First-principles data

HSE06+D3(BJ) gives K2ThBr6 [P-31m] a calculated lowest direct bandgap of 5.601 eV.

r²SCAN+rVV10 gives CsKCdO₂ [C2/m] a calculated lowest direct bandgap of 1.832 eV.

r²SCAN50 gives NaLuSe₂ [R3̄m] a calculated lowest direct bandgap of 6.514 eV.

r²SCAN+SOC predicts that In₂Ga₂As₃Sb [Amm2] (remark: doubtful: the gap is so narrow that the bands may be crossed or inverted) has a calculated lowest direct bandgap of 0.046 eV.

hybrid DFT (HSE06) gives Mg₂C₃ [Pnnm] ((001) in-plane biaxial strain of -2.4%) a calculated lowest direct bandgap of 3.873 eV, an E_strained − E_unstrained of 9.377 meV per atom and an average in-plane normal stress (+ tensile, − compressive) of -4.893 GPa.

hybrid DFT (HSE06) predicts that CdGaAsSe [R3m] has a calculated lowest direct bandgap of 0.981 eV and an orientationally averaged effective hole mass (harmonic average) of 0.138 m0.

TM gives NaBaSF [P4/nmm] (+2.4% [001] uniaxial strain) a calculated lowest direct bandgap of 3.351 eV.

hybrid DFT (HSE06) gives Mg₃Zn₃S₂Te₄ [P3m1] (cell parameters taken from Cd₃Zn₃S₂Te₄) a calculated lowest direct bandgap of 1.412 eV.